Sc4SbP2S (space group No. 65) by LAK (remark: doubtful: it includes the strain energy of another functional's geometry) → excess enthalpy over a mechanical mixture of Cmmm Sc4Sb3S and Cmmm Sc4P3S 68.57 meV atom⁻¹